DFT results

Formula; Symmetry; Method; Result
cubic AuRb; Fm3̄m; HSE06; "calculated min. direct gap 2.64 eV; calculated Eg (with SOC) 2.60 eV"
SnS, doped with 10^20.2 cm⁻³ Na, grown at 500 °C with anion share 0.9; -; VASP (PBEsol with hybrid band edges); "log10 of the p-type carrier density in 1/cm³ 20.20; acceptor level measured from the valence-band edge 0.00140 eV; log10 of the compensating charge density in cm⁻³ 16.11; base-10 logarithm of the equilibrium solubility in cm⁻³ 20.20; supersaturation in energy terms 0.000227 eV"